## Sr2ZnAsN (P21/m), holes
r2SCAN with spin–orbit coupling results
remark: The undoped crystal's own electrons and holes change the coefficient by 10 μV/K or more up to 10¹⁸ per cm³ at 900 K, and the second set's often at heavier doping and lower temperature too. Those values hang on the gap, and on giving electrons and holes the same relaxation time. r2SCAN usually makes a gap too narrow. HSE06 gives these bands a gap of 1.50 eV
Seebeck coefficient α for a doping density of 1e+18/cm³ at room temperature: 437 uV/K
Seebeck coefficient α for a doping density of 1e+19/cm³ at room temperature: 246 uV/K
Seebeck coefficient α for a doping density of 1e+20/cm³ at room temperature: 99 uV/K
Seebeck coefficient α for a doping density of 1e+21/cm³ at room temperature: 14 uV/K

## ZnMn2O6 (P-31m, no. 162)
r2SCAN+U results
average on-site IFC (Zn): 98 N/m
average on-site IFC (Mn): 298 N/m
average on-site IFC (O): 197 N/m

## Tl3AsSe3 (R3m, no. 160)
r2SCAN+rVV10 results
constant-volume specific heat (Cv, 298 K): 0.184 J/(g K)

## IrSbS4 (C2/m), electrons
r2SCAN with spin–orbit coupling results
remark: The undoped crystal's own electrons and holes change the coefficient by 10 μV/K or more up to 10¹⁸ per cm³ at 900 K, and the second set's often at heavier doping and lower temperature too. Those values hang on the gap, and on giving electrons and holes the same relaxation time. r2SCAN usually makes a gap too narrow. HSE06 gives these bands a gap of 1.78 eV
Seebeck coefficient α for a doping density of 1e+18/cm³ at room temperature: -496 uV/K
Seebeck coefficient α for a doping density of 1e+19/cm³ at room temperature: -311 uV/K
Seebeck coefficient α for a doping density of 1e+20/cm³ at room temperature: -176 uV/K
Seebeck coefficient α for a doping density of 1e+21/cm³ at room temperature: -83 uV/K